r²SCAN gives monoclinic GdTa₃O₉ [P2₁/m, #11] a Néel temperature of 0.42 K, a mean-field estimate of the ordering temperature of 2.0 K, a Curie–Weiss θ of -1.8 K, an energy span of the magnon dispersion of 0.16 meV and a maximum magnon velocity of 0.080 km/s.
r²SCAN+U predicts that orthorhombic MgZnMoO₄ [Imma, #74] has a 3d orbital population per Zn atom (occupied states) of 9.9, a Zn 3d-band center vs. VBM (occupied states) of -5.62 eV, a 4d orbital population per Mo atom (occupied states) of 3.8, a Mo 4d-band center vs. VBM (occupied states) of -4.08 eV, a 2p orbital population per O atom (occupied states) of 5.2 and an O 2p-band center vs. VBM (occupied states) of -4.05 eV.
r²SCAN gives tetragonal SrGe₃ [I4/mmm, #139] a bulk resistivity times mean free path along the axis where the product is largest of 42.8 ×10⁻¹⁶ Ω m².
r²SCAN+rVV10 gives orthorhombic K₅I₄Cl [Immm, #71] an energy above hull (E_hull) of 17 meV atom⁻¹, an E_coh per atom of 2.97 eV per atom, a density ρ of 3.04 g/cc and a formation enthalpy with spin-orbit coupling of -1.784 eV per atom.
r²SCAN gives tetragonal K₃NpO₂F₅ [I4₁/amd, #141] a density ρ of 4.21 g/cc.
r²SCAN + spin-orbit coupling predicts that tetragonal Cr₈N [P4₂/mnm, #136] has a magnetocrystalline anisotropy constant of 0.13 MJ/m³ and an E_MCA of 0.011 meV per magnetic atom.
r²SCAN predicts that orthorhombic Sc₅Rh₄Si₆ [Immm, #71] has a calculated electronic band gap of 0.00 eV.
r²SCAN gives orthorhombic Rb₂BaIrO₅ [Immm, #71] a calculated electronic band gap of 0.65 eV.